{"compound": "short-circuited Mo(110)/Hf₀.₅Zr₀.₅O₂(001)/Mo(110) capacitor with a polar Pca2_1 film", "system": "film: ordered alloy of 8 cation planes, biaxial strain: +2%, electrodes: bcc Mo strained to the film, interfaces: abrupt, single domain, P reference: cubic fluorite", "method": "PBEsol with a finer k-mesh on r2SCAN+rVV10 geometries", "remark": "the same calculation in r2SCAN+rVV10 missed its lab check; includes any change in the interface's bonding", "n-type SBH difference between polarization states (away from minus toward the electrode) [eV]": 0.08}
{"compound": "ferroelectric Pca2_1 HfO₂(001) film sandwiched between Ta-terminated TaC(111) electrodes under short-circuit conditions", "system": "tFE = 8 cation layers, B1-TaC strained to the FE lattice, abrupt monodomain model, P vs. cubic fluorite", "method": "r2SCAN+rVV10", "remark": "this method missed its lab check; includes any change in the interface's bonding", "n-type SBH difference between polarization states (away from minus toward the electrode) [eV]": -0.62, "ΔφBn on switching P from pointing toward the electrode to pointing away from it, scaled to the thick-film limit [eV]": -0.55, "λ_eff [angstrom]": -0.044}
{"compound": "ferroelectric orthorhombic (Pca2_1) HfO₂(111) sandwiched between short-circuited Pt(111) electrodes", "system": "6 cation monolayers, single-domain state, abrupt contacts to face-centred cubic Pt strained onto the film, P defined relative to centrosymmetric cubic fluorite", "method": "PBEsol on r2SCAN+rVV10 geometries", "remark": "the same calculation in r2SCAN+rVV10 missed its lab check; an electrode reconstructed; includes any change in the interface's bonding", "n-type SBH difference between polarization states (away from minus toward the electrode) [eV]": -0.10}
{"compound": "a shorted capacitor of wurtzite Al0.67Sc0.33N (0001) between Pt(111) electrodes", "system": "8 cation planes thick, ordered alloy with zigzag chains of the rarer cation, fcc Pt strained to fit the film, abrupt single-domain model, with 2/3 N added for each outermost cation at its top interface, at the bottom electrode", "method": "RPBE on r2SCAN+rVV10 geometries", "remark": "the same calculation in r2SCAN+rVV10 missed its lab check; an electrode reconstructed; includes any change in the interface's bonding", "n-type SBH difference between polarization states (away from minus toward the electrode) [eV]": -0.30}
{"compound": "tetragonal PbTiO₃(001) thin film (space group P4mm) with palladium (001) top and bottom electrodes shorted together", "system": "17 cation planes thick, ending in PbO, fcc Pd strained to fit the film, abrupt single-domain model", "method": "PBEsol with a finer k-mesh on r2SCAN+rVV10 geometries", "remark": "the same calculation in r2SCAN+rVV10 missed its lab check; includes any change in the interface's bonding", "n-type SBH difference between polarization states (away from minus toward the electrode) [eV]": 0.71}
{"compound": "a shorted capacitor of polar (Pca21) HfO2 (111) between Cu(111) electrodes", "system": "6 cation planes thick, fcc Cu strained to fit the film, abrupt single-domain model, polarization counted from cubic fluorite", "method": "PBEsol on r2SCAN+rVV10 geometries", "remark": "the same calculation in r2SCAN+rVV10 missed its lab check; the electrode is strained by up to 6.2%; an electrode reconstructed; includes any change in the interface's bonding", "n-type SBH difference between polarization states (away from minus toward the electrode) [eV]": 0.16}
{"compound": "a shorted capacitor of tetragonal (P4mm) BaTiO3 (001) between RuO2-ended SrRuO3(001) electrodes", "system": "17 cation planes thick, ending in BaO, at -1% biaxial strain, cubic perovskite SrRuO3 strained to fit the film, abrupt single-domain model", "method": "PBEsol with a finer k-mesh on r2SCAN+rVV10 geometries", "remark": "the same calculation in r2SCAN+rVV10 missed its lab check; sensitive to spin; a band edge is near the Fermi level in r2SCAN+rVV10, so carriers may spill into the film; includes any change in the interface's bonding", "n-type SBH difference between polarization states (away from minus toward the electrode) [eV]": 0.87}
{"compound": "a shorted capacitor of tetragonal (P4mm) PbTiO3 (001) between SrO-ended SrRuO3(001) electrodes", "system": "17 cation planes thick, ending in TiO2, at -1% biaxial strain, cubic perovskite SrRuO3 strained to fit the film, abrupt single-domain model", "method": "LDA on r2SCAN+rVV10 geometries", "remark": "the same calculation in r2SCAN+rVV10 missed its lab check; sensitive to spin; carriers spilled into the film in r2SCAN+rVV10, so barriers and fields reflect a pinned band edge, not the interface; includes any change in the interface's bonding", "n-type SBH difference between polarization states (away from minus toward the electrode) [eV]": 1.44}
{"compound": "a shorted capacitor of tetragonal (P4mm) PbTiO3 (001) between Pt(001) electrodes", "system": "17 cation planes thick, ending in TiO2, fcc Pt strained to fit the film, abrupt single-domain model, with Sn in place of all the outermost cations at its top interface, at the bottom electrode", "method": "PBEsol with a finer k-mesh on r2SCAN+rVV10 geometries", "remark": "the same calculation in r2SCAN+rVV10 missed its lab check; carriers spilled into the film in r2SCAN+rVV10, so barriers and fields reflect a pinned band edge, not the interface; includes any change in the interface's bonding", "n-type SBH difference between polarization states (away from minus toward the electrode) [eV]": 0.66}
{"compound": "a shorted capacitor of polar (Pca21) Hf0.5Zr0.5O2 (111) between Ru(0001) electrodes", "system": "6 cation planes thick, ordered alloy, hcp Ru strained to fit the film, abrupt single-domain model, polarization counted from cubic fluorite, with 1/2 O removed for each outermost cation at its top interface, at the bottom electrode", "method": "r2SCAN+rVV10", "remark": "this method missed its lab check; includes any change in the interface's bonding", "n-type SBH difference between polarization states (away from minus toward the electrode) [eV]": -0.27, "ΔφBn on switching P from pointing toward the electrode to pointing away from it, scaled to the thick-film limit [eV]": -0.26, "λ_eff [angstrom]": -0.035}
{"compound": "ferroelectric Pca2_1 Hf₀.₅Zr₀.₅O₂(001) film sandwiched between Ti-terminated TiN(111) electrodes under short-circuit conditions", "system": "8 cation planes thick, ordered alloy, at -2% biaxial strain, rock-salt TiN strained to fit the film, abrupt single-domain model, polarization counted from cubic fluorite", "method": "LDA on r2SCAN+rVV10 geometries", "remark": "the same calculation in r2SCAN+rVV10 missed its lab check; includes any change in the interface's bonding", "n-type SBH difference between polarization states (away from minus toward the electrode) [eV]": 0.32}
{"compound": "short-circuited W(110)/Hf₀.₅Zr₀.₅O₂(001)/W(110) capacitor with a polar Pca2_1 film", "system": "8 cation planes thick, ordered alloy, bcc W strained to fit the film, abrupt single-domain model, polarization counted from cubic fluorite, with 1/2 O added and 1/2 H added for each outermost cation at its top interface, at the bottom electrode", "method": "RPBE on r2SCAN+rVV10 geometries", "remark": "the same calculation in r2SCAN+rVV10 missed its lab check; includes any change in the interface's bonding", "n-type SBH difference between polarization states (away from minus toward the electrode) [eV]": -0.31}
{"compound": "ferroelectric Pca2_1 Hf₀.₅Zr₀.₅O₂(001) film sandwiched between Ta-terminated TaC(111) electrodes under short-circuit conditions", "system": "8-cation-layer ordered-alloy film, NaCl-type TaC coherently strained to it, single domain, atomically abrupt interfaces, cubic fluorite as the polarization reference", "method": "PBEsol with a finer k-mesh on r2SCAN+rVV10 geometries", "remark": "the same calculation in r2SCAN+rVV10 missed its lab check; includes any change in the interface's bonding", "n-type SBH difference between polarization states (away from minus toward the electrode) [eV]": -0.53}
{"compound": "short-circuited TiN(001)/wurtzite Al₀.₆₇Sc₀.₃₃N(0001)/TiN(001) capacitor", "system": "8 cation planes in the film, cation-ordered with zigzag chains of the minority species, lattice mismatch taken up by straining the rock-salt TiN, sharp-interface monodomain model", "method": "PBEsol on r2SCAN+rVV10 geometries", "remark": "the same calculation in r2SCAN+rVV10 missed its lab check; the electrode is strained by up to 5.6%; a band edge is near the Fermi level in r2SCAN+rVV10, so carriers may spill into the film; includes any change in the interface's bonding", "n-type SBH difference between polarization states (away from minus toward the electrode) [eV]": 0.93}
{"compound": "wurtzite-structured GaN(0001) thin film with ruthenium (0001) top and bottom electrodes shorted together", "system": "8 cation planes thick, hcp Ru strained to fit the film, abrupt single-domain model", "method": "PBEsol on r2SCAN+rVV10 geometries", "remark": "the same calculation in r2SCAN+rVV10 missed its lab check; includes any change in the interface's bonding", "n-type SBH difference between polarization states (away from minus toward the electrode) [eV]": -0.53}
{"compound": "a shorted capacitor of wurtzite AlN (0001) between SrO-ended SrMoO3(001) electrodes", "system": "8 cation planes thick, cubic perovskite SrMoO3 strained to fit the film, single domain", "method": "TASK on r2SCAN+rVV10 geometries", "remark": "the same calculation in r2SCAN+rVV10 missed its lab check; an electrode reconstructed; an interface reacted; sensitive to spin; includes any change in the interface's bonding", "n-type SBH difference between polarization states (away from minus toward the electrode) [eV]": 3.91}